Computed values

Compound, Space group, Case, Functional, Remark, EA [eV]
In4GaAsSb4, R3m, "(11-20) surface plane, 4.5 Å thick film", HSEsol, doubtful: this k-mesh is coarse for a metal, 3.63
In2Ga2PSb3, P3m1, "(11-20) surface, 10.8 Å film", DFT-PBEsol, -, 3.93
Re2SSe3, P-1, "sheet, 2 ML", DFT (LDA), -, 4.23
NaAcPo2, R-3m, "(11-20) surface, 9.6 Å film", SCAN, -, 2.84
yttrium scandium aluminum oxide Y2ScAlO6, P21/c, "(0 1 0) surface plane, 11.1 Å thick film", vdW-DF3-opt2, -, 2.97
pyrite-type PbO2, -, "(0 0 1) surface plane, 10.8 Å thick film", DFT (r2SCAN), -, 7.53
LuScS2Br2, -, "Te substituting for Br (next to 2 Lu) in a sheet, 1 in 12", DFT-PBEsol, doubtful, 5.89
HgGaTeI, -, sheet, hybrid DFT (HSE06), doubtful, 3.62
BeCdSn2As4, I-4, "(100) surface, 11.6 Å film", DFT (r2SCAN), -, 4.02
Mg2GeSiO6, P21/c, "(0 1 0) surface plane, 10.1 Å thick film", PBEsol+D3(BJ), -, 3.42
RhPoBr, C2/m, "sheet, layer count 1", rVV10, -, 4.25
SnGeSe2, P21/m, "sheet, layer count 1", r2SCAN+rVV10, -, 3.36